## Zn and V co-doped wurtzite AlN (4.17% and 2.08% of cation sites, respectively), cell relaxed to zero stress, single Al45Zn2VN48 SQS, lowest-energy polarization inversion path found with no imposed uniformity, 48 f.u.
DFT (LDA) results
remark: not checked against measurements
ferroelectric switching barrier: 91.8 meV per formula unit